formula; symmetry; theory; mean distance from the Ca site to its 4 nearest neighbours [Å]
monoclinic CaAgGaTe3; Cm; r2SCAN meta-GGA; 3.061
monoclinic CaPbC4N4S4; C2; HSE06 hybrid DFT; 2.513
monoclinic Ba3Ca2As4; C2/m; r2SCAN meta-GGA; 2.900